Computed values

[r2SCAN+rVV10] Y2TaPdS6 (space group Pnnm, no. 58): formation enthalpy = -1.5 eV atom⁻¹
[HSE06 hybrid DFT] LiMn3AlO8 (space group R-3m, no. 166): formation enthalpy = -2.0 eV atom⁻¹
[r2SCAN meta-GGA] Li3C2I (space group Cm): formation enthalpy = -0.4 eV atom⁻¹
[HSE06 hybrid DFT] Li4Mn(O2)3 (space group R3c, no. 161): formation enthalpy = -1.3 eV atom⁻¹